Within PBE, TiGeO4 in Pnc2 (remark: without LO-TO splitting) is found to have a highest zone-center phonon of 768 cm⁻¹.